Simulation summary

Gallium incorporated on the silicon sublattice in GeSi3 [P-4m2] (ordered alloy, host site 2g (neighbors: 2 × Si, 2 × Ge, ⟨d⟩ = 2.38 Å)) was studied in DD-RSH-CAM, where its shortest Ga–Si separation, defect charge 0 equals 2.39 Å, its off-centre displacement of the Ga atom at charge 0 equals 0.04 Å, its shortest Ga–Si separation, defect charge -1 equals 2.40 Å and its off-centre displacement of the Ga atom at charge -1 equals 0.01 Å. Gallium incorporated on the carbon sublattice in 3C-carborundum was studied in DD-RSH-CAM, where its shortest Ga–Si separation, defect charge +3 equals 2.26 Å, its off-centre displacement of the Ga atom at charge +3 equals 0.13 Å, its shortest Ga–Si separation, defect charge +2 equals 2.27 Å, its off-centre displacement of the Ga atom at charge +2 equals 0.00 Å, its shortest Ga–Si separation, defect charge +1 equals 2.19 Å and its off-centre displacement of the Ga atom at charge +1 equals 0.06 Å.